Calculated properties

## zinc-blende GaAs (F-43m), As on Ga's site next to a vacancy of Ga, charge 0, spin 1/2, about C1 symmetry, nucleus: As with 4 Ga at 2.46 to 2.48 Å, 4.06 Å from the atom with the most spin
r²SCAN on HSE06 geometries results
remark: probably depends on the cell's size; the isotropic part lacks core polarization; in a test radical the isotropic part was over 25% off the all-electron value
⁷⁵As isotropic hfcc: 20.0 MHz
axial component T of the As-75 hyperfine tensor (A∥ = a$_{iso}$ + 2T): 17.3 MHz